{"formula": "orthorhombic NiHo2BaO5", "sg": "Immm, orthorhombic", "case": "transition: Néel", "xc": "r²SCAN linear response", "mean-field T_N from linear-response exchange constants [K]": 281, "linear-response Curie–Weiss temperature ΘCW [K]": -265, "magnon bandwidth from linear-response theory [meV]": 80, "magnon velocity from linear response [km/s]": 45.4}
{"formula": "tetragonal AgRbF4", "sg": "I4/mcm, tetragonal", "xc": "HSE06", "theoretical band gap [eV]": 4.00}
{"formula": "tetragonal Ga8CuZr2", "sg": "P4/mmm, tetragonal", "xc": "r²SCAN", "elastic shear modulus [GPa]": 27.9, "Young's modulus E [GPa]": 77}
{"formula": "orthorhombic Al4CaNa", "sg": "Pmma, orthorhombic", "xc": "r²SCAN", "ρ [g cm⁻³]": 2.26, "cohesive energy [eV atom⁻¹]": 3.09, "D(EF) [per eV per atom]": 0.45}
{"formula": "tetragonal K3Si2F11", "sg": "I4/mmm, tetragonal", "xc": "GGA-PBE", "formation energy from the elements [eV atom⁻¹]": -3.14}
{"formula": "monoclinic TiSrBaO4", "sg": "C2/m, monoclinic", "xc": "DD-r²SCANH with spin-orbit coupling", "theoretical band gap [eV]": 6.54}
{"formula": "rhombohedral Pd2Ir2Co", "sg": "R-3m, rhombohedral", "xc": "r²SCAN", "ρ [g cm⁻³]": 15.63, "E_hull (compound itself excluded from the hull) [meV/atom]": 29, "cohesive energy [eV atom⁻¹]": 5.42, "D(EF) [per eV per atom]": 0.85}
{"formula": "hexagonal BCl3", "sg": "P6_3/m, hexagonal", "experiment": "BCl3 (hexagonal, P63): density = 1.8 g/cm³ (calculated from crystal structure)", "xc": "r²SCAN+rVV10", "ρ [g cm⁻³]": 1.96, "cohesive energy [eV atom⁻¹]": 3.73}
{"formula": "trigonal Mg2SrN2", "sg": "P-3m1, trigonal", "xc": "r²SCAN+rVV10", "ρ [g cm⁻³]": 3.83, "E_hull (compound itself excluded from the hull) [meV/atom]": -42, "cohesive energy [eV atom⁻¹]": 3.96}
{"formula": "hexagonal Be4WC3", "sg": "P6_3/mmc, hexagonal", "xc": "r²SCAN+rVV10", "ρ [g cm⁻³]": 7.06, "E_hull (compound itself excluded from the hull) [meV/atom]": 21, "cohesive energy [eV atom⁻¹]": 6.14}
{"formula": "Cs2CaTe2", "sg": "Ibam", "xc": "DD-r²SCANH with spin-orbit coupling", "Eg^dir − Eg (DD-r2SCANH) [eV]": 0.28}
{"formula": "tetragonal IrTa5Si2", "sg": "I4/mcm, tetragonal", "case": "no spin", "xc": "GGA-PBE", "formation energy from the elements [eV atom⁻¹]": -0.52}
{"formula": "tetragonal SnNiSr7", "sg": "I4/mmm, tetragonal", "xc": "r²SCAN", "formation energy from the elements [eV atom⁻¹]": -0.07}
{"formula": "Li2ZnGeSe4", "sg": "I-4", "xc": "r²SCAN+rVV10", "magnetic moment [Bohr magnetons per atom]": 0.00}
{"formula": "rhombohedral Be3CuMnTi", "sg": "R3m, rhombohedral", "xc": "r²SCAN", "magnetic moment [Bohr magnetons per atom]": 0.00}
{"formula": "monoclinic CdGeI4", "sg": "C2/m, monoclinic", "xc": "r²SCAN+D4", "theoretical band gap [eV]": 2.26}